Calculated properties

## Co3NiO8 in R-3m, sheet, 1 layer
rVV10 results
E_f: -0.9 eV/atom

## PuOsB₄(010) in Cmmm, No. 65, slab thickness = 9.4 Å
DFT (PBEsol) results
remark: not the ground state
surface formation energy: 3.0 J/m^2